First-principles data

Formula, Case, Theory, Remark, Defect–domain-wall binding energy (positive = attractive) [eV], Absolute value of the defect energy difference between the two domains [eV]
"tetragonal PbTiO₃:Nb (Nb_Ti at a head-to-tail 90° DW, wall plane (101))", "charge state +1, defect at fractional coordinates (0.5, 0.5, 0.5) of the nonpolar parent cell, one defect per 89 Å² of domain wall", HSE06 on r2SCAN+rVV10 geometries, "not checked against measurements; the periodic cell distorts the wall's potential step; uncorrected for its images' field, which can attract the wall", 0.066, 0.003